Computed values

When K3Na(SeS)(CO3) in P3 is calculated with r²SCAN, the enthalpy of formation is -1.55 eV per atom.
When Ti6Sn2O in I4/mmm is calculated with r²SCAN, the enthalpy of formation is -0.88 eV per atom.
We ran r2SCAN+U on the iron aluminum rhodium oxide FeAlRh2O6 in R3 and found that its enthalpy of formation is -1.75 eV per atom.
When the gallium niobium tungsten sulfide GaNbWS5 in P3 is calculated with r2SCAN+rVV10, the enthalpy of formation is -0.98 eV per atom.
When TlCaF5 in C2/c is calculated with r2SCAN+rVV10, the enthalpy of formation is -2.93 eV per atom.
We ran r²SCAN on LuPtAu in P-62m and found that its enthalpy of formation is -1.01 eV per atom.
When the tantalum iridium indium boride TaIr12In3B2 in R3m is calculated with r²SCAN, the enthalpy of formation is -0.31 eV per atom.
When the Mn-Ir compound Mn2Ir in I4/mmm is calculated with r²SCAN, the enthalpy of formation is -0.39 eV per atom.